Calculated properties

With optB88-vdW//rev-vdW-DF2, we obtain for the bond-breaking step that turns adsorbed SiHI into adsorbed SiH plus iodine adatom on Co/Si-terminated CoSi2(110) (remark: the same calculation in rev-vdW-DF2 missed its lab check) an energy barrier for the surface reaction from the adsorbed initial state of 0.15 eV.
Calculations on Al(CH3)2Cl* → Al(CH3)2* + Cl* on Al/Ni-terminated NiAl(110) with 3.0 EtCp/nm² preadsorbed (lateral cell area: 1.64 nm²) with optB88-vdW//rev-vdW-DF2 (remark: the same calculation in rev-vdW-DF2 missed its lab check on clean surfaces' barriers; it may split as it lands; getting through the layer probably has a higher barrier) yield an energy barrier for the surface reaction from the adsorbed initial state of 1.22 eV.
With RPBE//rev-vdW-DF2, we obtain for the reaction AlH3(N(CH3)3)* → AlH2(N(CH3)3)* + H* on Ir(111) precovered with 3.1 acac per nm² (1.61 nm² cell, acac: acetylacetonate) (remark: a bond is so stretched that an adsorbate may be little more than its pieces; the layer rearranges into a higher form than its reference, and a lower one may exist; an adsorbed state may be short-lived; it may split as it lands; the layer has a lower arrangement that the search missed; the search may have missed a lower arrangement of the layer) an energy barrier for the surface reaction from the adsorbed initial state of 0.24 eV.
Calculations on SiH3OC(CF3)(CHC(CF3)(O))(ads) → SiH2OC(CF3)(CHC(CF3)(O))(ads) + H(ads) on Rh(100) with optB88-vdW//rev-vdW-DF2 (remark: the same calculation in rev-vdW-DF2 missed its lab check; it probably has a faster way to split; the saddle is mainly another motion than the bond's breaking) yield an energy barrier for the surface reaction from the adsorbed initial state of 0.17 eV and an apparent activation energy relative to the gas-phase reactant of -2.62 eV.
Calculations on the elementary step MoO2Br2* → MoO2Br* + Br* on B-covered Mo(321) with 16.2 preadsorbed B atoms per nm² (lateral cell area: 1.11 nm²) with r²SCAN+rVV10//rev-vdW-DF2 (remark: the same calculation in rev-vdW-DF2 missed its lab check on clean surfaces' barriers; it may split as it lands; the search may have missed a lower arrangement of the layer) yield an energy barrier for the surface reaction from the adsorbed initial state of 0.36 eV.
With optB88-vdW//rev-vdW-DF2, we obtain for the reaction Ru(tmm)(CO)3* → Ru(CH2C(CH)CH2)(CO)3* + H* on Ru(10-15) precovered with 8.9 CO per nm² (1.69 nm² cell, tmm: trimethylenemethane) (remark: the same calculation in rev-vdW-DF2 missed its lab check on clean surfaces' barriers; an adsorbed state may be short-lived) an energy barrier for the surface reaction from the adsorbed initial state of 1.16 eV.
Calculations on the reaction Ru(C6H6)(chd)* → Ru(cyclo[CH2CHCHCHCHCH])(C6H6)* + H* on Al/Ru-terminated RuAl(110) (chd: 1,3-cyclohexadiene) with RPBE//rev-vdW-DF2 (remark: the barrier may be too low, as DFT didn't follow the whole path; the reactant is unbound in this method, so this means little) yield an energy barrier for the surface reaction from the adsorbed initial state of 0.54 eV.